Computed values

Calculations on an unsupported (001) nanosheet comprising 6 cationic layers of t-ZrO2 (P42/nmc) (indexed with a = 3.6 Å, b = 3.6 Å, c = 5.2 Å, coverage of 4 H2O per 26 Å² on each surface) with r2SCAN+rVV10 (remark: not checked against measurements; it may have no barrier to the lower form; only metastable) yield a relative energy (vs. this slab's lowest-energy structure found) of 63 meV per cation. With r2SCAN+rVV10, we obtain for a free-standing (100) slab of antipolar orthorhombic (Pbca) HfO2 with 6 cation layers (indexed with a = 10.0 Å, b = 5.2 Å, c = 5.0 Å, clean slab biaxially strained by -3%) (remark: not checked against measurements; it may have no barrier to the lower form; only metastable) a relative energy (vs. this slab's lowest-energy structure found) of 122 meV per cation and a magnitude of the vacuum potential step across the slab of 0.05 eV.